DFT results

RPBE gives the (001) surface of RuRhP (Pnma) an E_a(H₂O(g) dissociative adsorption, RPBE) of 0.38 eV, a dissociation barrier of adsorbed H₂O (RPBE) of 0.59 eV, an E_TS for H₂O dissociation in RPBE of 0.38 eV, a non-dissociative H₂O adsorption energy with the RPBE functional of -0.21 eV and a RPBE dissociative adsorption energy of H₂O (adjacent fragments) of -0.35 eV.